DFT results

r²SCAN+rVV10 with HSE06 band edges predicts that BaMgF4(010) [Cmc21] covered by ZnAl2Te4(100) [I-4] has a VBO (ZnAl2Te4 relative to BaMgF4) of 3.91 eV and a CBO (ZnAl2Te4 relative to BaMgF4) of -3.36 eV.

r²SCAN+rVV10 with HSE06 band edges predicts that CdS(11-20) [P63mc] covered by MgTe(10-10) [P63mc] has a VBO (MgTe relative to CdS) of 0.579 eV and a CBO (MgTe relative to CdS) of 1.50 eV.

r²SCAN+rVV10 with HSE06 band edges predicts that AlAs(110) [F-43m] covered by Rb2Se(110) [Fm-3m] has a VBO (Rb2Se relative to AlAs) of -1.11 eV and a CBO (Rb2Se relative to AlAs) of -0.463 eV.

r²SCAN+rVV10 with HSE06 band edges gives BeTe(110) [F-43m] covered by InGaSb2(100) [P-4m2] [zincblende (110)] a VBO (InGaSb2 relative to BeTe) of 0.738 eV and a CBO (InGaSb2 relative to BeTe) of -1.53 eV.

r²SCAN+rVV10 with HSE06 band edges predicts that ZnF2(100) [P42/mnm] covered by AlGaAs2(112) [P-4m2] [zincblende (110)] has a VBO (AlGaAs2 relative to ZnF2) of 4.96 eV and a CBO (AlGaAs2 relative to ZnF2) of 0.561 eV.

r²SCAN+rVV10 with HSE06 band edges gives BaO(100) [Fm-3m] covered by BP(100) [F-43m] a VBO (BP relative to BaO) of 2.30 eV and a CBO (BP relative to BaO) of 1.03 eV.

r²SCAN+rVV10 with HSE06 band edges gives Ge(110) [Fd-3m] covered by Ca3PN(110) [Pm-3m] a VBO (Ca3PN relative to Ge) of -0.486 eV and a CBO (Ca3PN relative to Ge) of 0.461 eV.

r²SCAN+rVV10 with HSE06 band edges predicts that InP(110) [F-43m] covered by Rb2Te(110) [Fm-3m] has a VBO (Rb2Te relative to InP) of -0.741 eV and a CBO (Rb2Te relative to InP) of 0.398 eV.

r²SCAN+rVV10 with HSE06 band edges gives RbCl(100) [Fm-3m] covered by RbH(110) [Fm-3m], fit 2 a VBO (RbH relative to RbCl) of 2.77 eV and a CBO (RbH relative to RbCl) of 0.376 eV.

r²SCAN+rVV10 with HSE06 band edges gives F-43m GaP(110) on Pnna BiTaO4(010) a VBO (GaP relative to BiTaO4) of 2.04 eV and a CBO (GaP relative to BiTaO4) of 0.0367 eV.

r²SCAN+rVV10 with HSE06 band edges gives Cu2O(110) [Pn-3m] covered by Rb2HgO2(001) [I4/mmm] a VBO (Rb2HgO2 relative to Cu2O) of -2.16 eV and a CBO (Rb2HgO2 relative to Cu2O) of -0.717 eV.

r²SCAN+rVV10 with HSE06 band edges predicts that AlAs(110) [F-43m] covered by SrF2(110) [Fm-3m] has a VBO (SrF2 relative to AlAs) of -6.16 eV and a CBO (SrF2 relative to AlAs) of 0.927 eV.

r²SCAN+rVV10 with HSE06 band edges predicts that GeAsSe(001) [Pnna] covered by ScAlN2(010) [Pmc21] [wurtzite (10-10)] has a VBO (ScAlN2 relative to GeAsSe) of -0.377 eV and a CBO (ScAlN2 relative to GeAsSe) of 1.56 eV.

r²SCAN+rVV10 with HSE06 band edges predicts that ZrO2(110) [P21/c] covered by RbLuSe2(11-20) [R-3m] has a VBO (RbLuSe2 relative to ZrO2) of 2.61 eV and a CBO (RbLuSe2 relative to ZrO2) of 0.0584 eV.

r²SCAN+rVV10 with HSE06 band edges gives HgF2(100) [Fm-3m] covered by Y2MoO6(100) [C2/c] a VBO (Y2MoO6 relative to HgF2) of 1.30 eV and a CBO (Y2MoO6 relative to HgF2) of 2.14 eV.

r²SCAN+rVV10 with HSE06 band edges gives Ge(100) [Fd-3m] covered by MgF2(100) [P42/mnm] a VBO (MgF2 relative to Ge) of -6.69 eV and a CBO (MgF2 relative to Ge) of 2.27 eV.